## WC (tungsten monocarbide) [P4/nmm, No. 129], +1.5% biaxial strain in the (100) plane
PET-OMAD-S (machine-learned potential) results
E_strained − E_unstrained: 8.265 meV/atom
⟨σ_∥⟩ (tension positive): 8.342 GPa

## FePd9Zn2 [P4/mmm, No. 123]
PET-OMat-S (machine-learned potential) results
V/N: 14.8 A^3/atom